Calculated properties

Q: What does r²SCAN give for La₃Al₂Ge₂ (Immm)?
A: The DOS at the Fermi level is 0.39 per eV per atom.

Task: estimate the r2SCAN+rVV10 result for Zr2BiTe (P21/c).
Answer: DOS at the Fermi level 0.62 per eV per atom

Q: What does r²SCAN give for VPt₂Al₄ (R3̄m)?
A: The DOS at the Fermi level is 0.36 per eV per atom.

Q: What does r²SCAN give for NdPdGa (Pnma)?
A: The DOS at the Fermi level is 0.57 per eV per atom.

Q: What does r²SCAN give for MnAuZn₂ (I4/mmm)?
A: The DOS at the Fermi level is 0.28 per eV per atom.

Task: estimate the r²SCAN result for Cu₂MgO₄ (Imma).
Answer: DOS at the Fermi level 0.33 per eV per atom

Q: What does r²SCAN give for CaYGa (Pnma)?
A: The DOS at the Fermi level is 0.081 per eV per atom.

Q: What does r²SCAN give for MgIrGa (I4mm)?
A: The DOS at the Fermi level is 0.33 per eV per atom.